Computed values

Q: What does r²SCAN+U give for Ca2CuTeO6 (P-1) (temperature: 300) (remark: without scattering by spins)?
A: The phonon thermal conductivity κ_ph in the direction where it is highest, from the Boltzmann equation with r2SCAN+U at 300 K is 4.30 W m⁻¹ K⁻¹, the κ_l,avg (300 K, isotopically pure, BTE, r²SCAN+U) is 3.55 W m⁻¹ K⁻¹, the lattice thermal conductivity along the a axis at 300 K from the Boltzmann transport equation with r2SCAN+U is 3.17 W m⁻¹ K⁻¹, the b-axis κ_L at 300 K from the phonon BTE with r2SCAN+U is 3.04 W m⁻¹ K⁻¹ and the c-axis lattice thermal conductivity at 300 K from the Boltzmann transport equation with r2SCAN+U is 4.23 W m⁻¹ K⁻¹.

Task: estimate the PBEsol result for ordered Hf3Te1.5S0.5 (P4mm, no. 99).
Answer: heat of formation -0.76 eV atom⁻¹